Calculated properties

With PBEsol (partly with r2SCAN force constants) + T-matrix and Boltzmann transport, we obtain for V on Si's site in 4H-SiC (P63mc) (4H polytype, quasi-cubic (k) Si site, charge -1, 2 unpaired electrons, no free-carrier scattering, averaged over directions) (remark: the same calculation in r2SCAN missed its lab check on dopants that give free carriers; the defect's scattering is probably a little low; leaves out scattering by the defect's spin or reorientation; from a small supercell, whose images affect the defect strongly; sensitive to a small gap between the defect's levels) a threshold defect concentration (10% decrease in lattice thermal conductivity κ_lat, 300 K) of 3.1e+18 cm⁻³ and a threshold defect concentration (50% decrease in lattice thermal conductivity κ_lat, 300 K) of 7.8e+19 cm⁻³.